First-principles data

DFT-PBE predicts that Ba2Hf2Bi3Br3 (space group P-6m2) has a density of states within about 0.2 eV of the Fermi level of 0.406 states/eV per atom.

DFT-r2SCAN predicts that OPSbZn (space group P4/nmm) (pressurized to 3 GPa) has a density of states within about 0.2 eV of the Fermi level of 0.057 states/eV per atom.